## non-crystalline SiO2 of normal mass density from a bond-switching simulation, one H2 molecule, at the bottleneck of one simulation cell, within a ring of 9 Si and 9 O, centered 2.13 Å from the nearest atom of the unperturbed glass, shortest contact H···O 2.24 Å
transition-state theory on r²SCAN+rVV10 results
remark: this method missed its lab check on average over such films; the glass is a bond-switching model; uncertain by an order of magnitude or more; this model of silica is too open, and so too permeable
base-10 logarithm of the gas permeability of that cell in mol/(m·s·Pa) at 25 °C in the dilute limit: -21.1
base-10 logarithm of the gas permeability of that cell in mol/(m·s·Pa) at 200 °C in the dilute limit: -18.0
base-10 logarithm of the gas permeability of that cell in mol/(m·s·Pa) at 400 °C in the dilute limit: -16.4
base-10 logarithm of the gas permeability of that cell in mol/(m·s·Pa) at 900 °C in the dilute limit: -14.7

## SiCl2F2 on the Si/Ti-terminated C54 TiSi2(131) surface (a < b < c setting)
detailed balance with unit sticking on optB88-vdW//rev-vdW-DF2 results
remark: the same calculation in rev-vdW-DF2 missed its lab check on binding energies
log10(k_des/s⁻¹) at 200 °C: 8.8
log10(k_des/s⁻¹) at 300 °C: 10.0
log10(k_des/s⁻¹) at 400 °C: 10.9

## gaseous GeMe3(OAc), name: (acetato)trimethylgermane
ωB97M-V without VV10//ωB97X-D3(BJ) results
remark: not checked against measurements
α_iso (static, electronic): 14.6 Å3

## bare TiN (100) substrate, surface Ti atom (bonded to 5 N, and to N of the adsorbate; 0.1 Å below the adsorbate-free surface's top heavy atom) beside intact adsorbed Hf(NMe2)4, 0.86 nm⁻² coverage
RPBE ΔSCF on r²SCAN+rVV10 geometries results
remark: its lab check passed, but had no case like this
titanium 2p3/2 core-electron binding energy shift (ΔCEBE) from the same level in the substrate: -0.11 eV

## the gas-phase dissociative electron attachment e⁻ + SnH(NH2)2 → Sn(NH2)2 + H⁻
CCSD(T)//ωB97X-D3(BJ) results
remark: not checked against measurements
E_th (thermochemical, 0 K): 0.29 eV

## wurtzite Al0.67Sc0.33N alloyed with Y at 8.33% of the cation sites, film orientation (0001), +2% biaxial strain, Al28Sc16Y4N48 simulation cell, one quasi-random structure
r²SCAN+rVV10 results
mean basal-plane Born effective charge of N (⊥ c): -2.82 e
average Born effective charge of N along the c axis: -3.04 e

## a-In–Ga–Zn–O with cation ratio In:Ga:Zn = 1:2:1, In atom (neighbours O at 2.11, 2.11, 2.13 and 2.17 Å; H at 1.88 Å; nearest metal Ga at 3.06 Å; 1.88 Å from the defect) at an O vacancy holding one H (charge +1; as H on metal; the missing O was bonded to 2 In and 1 Ga; nearest metals In at 2.0 Å, In at 2.1 Å, Ga at 3.0 Å, In at 3.3 Å and Zn at 3.3 Å)
LAK ΔSCF on r²SCAN geometries results
remark: not checked against measurements; a learned potential made the glass; without the cell's charged background, about 0.2 eV higher per unit of positive charge
In 3d binding energy relative to the average for indium in the defect-free film: 0.08 eV

## tantalum disilicide (P6222), off-stoichiometric, +0.2 at.% Si
r²SCAN + transition-state theory with r²SCAN vibrations results
remark: this method missed its lab check on diffusion in compounds; a lower path may exist
activation energy for net-transport (non-tracer) diffusion of whole formula units in the basal plane at 300 °C: 4.99 eV
log10 D of whole formula units (D in cm²/s, net transport, not tracer) at 100 °C, perpendicular to the c axis: -70.9
log10 D of whole formula units (D in cm²/s, net transport, not tracer) at 300 °C, perpendicular to the c axis: -47.5
log10 D of whole formula units (D in cm²/s, net transport, not tracer) at 400 °C, perpendicular to the c axis: -40.9
pre-exponential factor of the net-transport (non-tracer) diffusion coefficient of whole formula units in the basal plane: 0.0003 cm²/s
ΔV* of the net-transport diffusivity of whole formula units (not tracer), in the basal plane: -0.11 atomic volumes